With r2SCAN, we obtain for the orthorhombic RhVO$_{4}$(001) surface (Cmcm, no. 63) (terminated by a half layer of Rh over O) an outer atoms move out from slab middle (Rh) of -0.28 Å. With r2SCAN, we obtain for the hexagonal Ti$_{5}$CuSb$_{3}$(0001) surface (P6$_{3}$/mcm, no. 193) (terminated by a half layer of Ti$_{2}$Cu over Ti$_{3}$Sb$_{3}$) an outer atoms move out from slab middle (Ti) of -0.27 Å and an outer atoms move out from slab middle (Cu) of -0.27 Å.